Computed values

compound; space group; system; method; remark; energy relative to the P1 ordering with 50% unlike pairs [meV atom⁻¹]
InGa3Al2P2As4; P1; -; PBE+rVV10L; doubtful: it includes the strain energy of another functional's geometry; 1.417
Cu₂ZnSnS₃Se; P1, triclinic; P1 order with 42% unlike pairs; PBE0; doubtful: it includes the strain energy of another functional's geometry; 0.959